Simulation summary

| crystal | space group | case | method | result |
|---|---|---|---|---|
| BaCr2P4O14 | P-1 | - | r²SCAN+U | bulk modulus K 63 GPa |
| Hf7B4C4 | Immm | - | DFT-r2SCAN | net magnetic moment μ 0.00 μB/atom |
| Co3Li4Sb5O16 | Cm | - | r²SCAN+U+rVV10 | formation energy from the elements -1.67 eV atom⁻¹ |
| RuNiF6 | R-3 | - | DFT-r2SCAN | modulus of elasticity in shear 33 GPa; Young's modulus E 78 GPa |
| Rh8Ir | I4/mmm | - | linear response in r²SCAN | electron-phonon coupling constant 0.41 |
| Sc4MnSe7 | Cm | - | DFT-r2SCAN | bulk modulus K 72 GPa |
| Rb2SiP2(110) slab | Ibam | - | r²SCAN+rVV10 | surface energy γ 0.29 J/m² |
| NbTi5C3 | C2/m | wavelength: 633, thickness: 10 | r²SCAN, from the optical spectrum | Drude plasma energy ħω_p 2.03 eV |
| BaSr4O5 | C2/m | - | DFT-HSE06 | calculated minimum direct band gap 4.43 eV |
| Pr3Pd4Ge4 | Immm | (107) surface | DFT-r2SCAN | surface energy γ 1.08 J/m² |
| TaTiSe | P4/nmm | - | DFT-PBEsol | mass density 9.52 g cm⁻³; energy relative to competing phases 48 meV atom⁻¹; N(EF) 0.55 per eV per atom |
| Sn2Co | I4/mcm | - | r²SCAN+rVV10 | maximum atomic magnetic moment μ_max 0.58 Bohr magnetons; μ0M 0.00 T; magnitude of the spin polarisation of the Fermi-level density of states 0.00 %; energy of the lowest non-ferromagnetic order relative to the ferromagnetic state -17 meV per magnetic atom |